DFT results

Q: What does r²SCAN give for Ti2MoCo9 [R3m]?
A: The electronic DOS in a window of about ±0.4 eV centered on the Fermi energy is 0.983 states/eV per atom.

Q: What does HSE give for neutral Sc on the Sr site (site 1 of 2) in O9ScSr3Ta2 [P-3m1, trigonal] (periodic cell with 30 atoms)?
A: The electronic DOS in a window of about ±0.4 eV centered on the Fermi energy is 0.249 states/eV per atom.

Q: What does SCAN+rVV10 give for HfRh3TiY [I4/mmm, tetragonal]?
A: The electronic DOS in a window of about ±0.4 eV centered on the Fermi energy is 0.678 states/eV per atom.

Task: estimate the r²SCAN result for Ag substituting for Ir (site 3 of 3) in W2Ru3Ir3 [Pm] (1 in 12).
Answer: electronic DOS in a window of about ±0.4 eV centered on the Fermi energy 0.495 states/eV per atom

Q: What does optPBE-vdW give for Cu incorporated on the Zn sublattice in Ba2IrNZn [P4/mmm, tetragonal] (25% Cu substitution)?
A: The electronic DOS in a window of about ±0.4 eV centered on the Fermi energy is 0.521 states/eV per atom.

Task: estimate the rVV10 result for vanadium incorporated on the Pt sublattice in PtTe [R-3m, rhombohedral] (1 out of 14).
Answer: electronic DOS in a window of about ±0.4 eV centered on the Fermi energy 0.542 states/eV per atom

Q: What does HSE12s give for Ag4As3Ba2Sb [P-4m2, tetragonal]?
A: The electronic DOS in a window of about ±0.4 eV centered on the Fermi energy is 0.258 states/eV per atom.

Q: What does r²SCAN give for Hf substituting for Zr in ZrIrGa5 [P4/mmm] (1 in 4)?
A: The electronic DOS in a window of about ±0.4 eV centered on the Fermi energy is 0.341 states/eV per atom.